Computed values

[r2SCAN meta-GGA] LiCd2IO6 in R-3: nearest neighbours (I–O) = 1.88 Å, nearest neighbours (Li–O) = 2.14 Å, nearest neighbours (Cd–O) = 2.20 Å
[r2SCAN meta-GGA] Hf2Cd in I4/mmm, #139: nearest neighbours (Hf–Hf) = 3.05 Å, nearest neighbours (Cd–Cd) = 3.06 Å
[r2SCAN meta-GGA] Ca3Ga3Al2 in Cmcm, #63: nearest neighbours (Ga–Al) = 2.63 Å, nearest neighbours (Ca–Ga) = 3.14 Å
[r2SCAN meta-GGA] Rb2PaNpO6 in P4/mmm, #123: nearest neighbours (Np–O) = 2.13 Å, nearest neighbours (Pa–O) = 2.17 Å, nearest neighbours (Rb–O) = 3.02 Å
[r²SCAN+U] olivine-type MgCoSiO4: nearest neighbours (Si–O) = 1.63 Å, nearest neighbours (Mg–O) = 2.04 Å, nearest neighbours (Co–O) = 2.10 Å
[r2SCAN meta-GGA] NbTcSi in P-62m, #189: nearest neighbours (Tc–Si) = 2.41 Å, nearest neighbours (Nb–Si) = 2.65 Å
[r2SCAN meta-GGA] Rh2PtIn in I-4m2, #119: nearest neighbours (Rh–In) = 2.79 Å, nearest neighbours (Rh–Pt) = 2.79 Å, nearest neighbours (Rh–Rh) = 2.79 Å
[r²SCAN+rVV10] AuSbTe2 in R-3m: nearest neighbours (Au–Te) = 2.92 Å, nearest neighbours (Sb–Te) = 3.08 Å
[r²SCAN+rVV10] Cu2TeBr6 in R-3, #148: nearest neighbours (Cu–Br) = 2.34 Å, nearest neighbours (Te–Br) = 2.76 Å
[r²SCAN+rVV10] KZnUTe3 in P21/m: nearest neighbours (Zn–Te) = 2.61 Å, nearest neighbours (U–Te) = 3.13 Å, nearest neighbours (K–Te) = 3.48 Å
[r2SCAN meta-GGA] La4AgC in C2/c, #15: nearest neighbours (La–C) = 2.44 Å, nearest neighbours (La–Ag) = 3.26 Å
[r2SCAN meta-GGA] Ba4Au3Sn in Pmm2, #25: nearest neighbours (Au–Sn) = 2.97 Å, nearest neighbours (Au–Au) = 2.99 Å, nearest neighbours (Ba–Au) = 3.42 Å
[r2SCAN meta-GGA] Sr2PdTeO6 in C2/m, #12: nearest neighbours (Te–O) = 1.90 Å, nearest neighbours (Pd–O) = 2.02 Å, nearest neighbours (Sr–O) = 2.45 Å
[r2SCAN meta-GGA] Sc6PdCu5 in Cmmm: nearest neighbours (Sc–Cu) = 2.78 Å, nearest neighbours (Sc–Pd) = 2.82 Å
[r²SCAN+rVV10] C12H10Cl2N2S2 in P21/c: nearest neighbours (C–H) = 1.08 Å, nearest neighbours (C–N) = 1.27 Å, nearest neighbours (C–C) = 1.37 Å, nearest neighbours (C–Cl) = 1.71 Å, nearest neighbours (C–S) = 1.72 Å
[r2SCAN meta-GGA] NiAgIn in Cmcm, #63: nearest neighbours (Ni–In) = 2.64 Å, nearest neighbours (Ni–Ag) = 2.74 Å
[r2SCAN meta-GGA] NbFeGa in P-62m, #189: nearest neighbours (Fe–Ga) = 2.52 Å, nearest neighbours (Nb–Fe) = 2.66 Å
[r2SCAN meta-GGA] Pt3Ge4 in R-3m: nearest neighbours (Pt–Ge) = 2.49 Å
[r²SCAN+rVV10] C12H12FeN10O2 in P21/c, #14: nearest neighbours (O–H) = 0.99 Å, nearest neighbours (C–H) = 1.08 Å, nearest neighbours (N–N) = 1.31 Å, nearest neighbours (C–N) = 1.33 Å, nearest neighbours (Fe–N) = 1.94 Å
[r2SCAN meta-GGA] MgTiCu4 in P4/mmm, #123: nearest neighbours (Cu–Cu) = 2.52 Å, nearest neighbours (Ti–Cu) = 2.61 Å, nearest neighbours (Mg–Cu) = 2.69 Å
[r2SCAN meta-GGA] La8Pd5Au in I-4, #82: nearest neighbours (La–Pd) = 2.91 Å, nearest neighbours (La–Au) = 3.03 Å
[r2SCAN meta-GGA] Ba5Ag3 in I4/mcm, #140: nearest neighbours (Ag–Ag) = 2.89 Å, nearest neighbours (Ba–Ag) = 3.53 Å
[r2SCAN meta-GGA] CaAuO2 in C2/m, #12: nearest neighbours (Au–O) = 2.02 Å, nearest neighbours (Ca–O) = 2.45 Å
[r²SCAN+rVV10] Ba2RhAg in R3m, #160: nearest neighbours (Rh–Ag) = 2.66 Å, nearest neighbours (Ba–Ag) = 3.33 Å, nearest neighbours (Ba–Rh) = 3.33 Å